Simulation summary

Formula; Symmetry; Theory; Remark; ΔE_mix vs. Fd-3m Y2ZnS4 and Fd-3m Y2MgS4 [meV per atom]
Y4MgZnS8; F-43m; DFT-r2SCAN; doubtful: it includes the strain energy of another functional's geometry; 1.395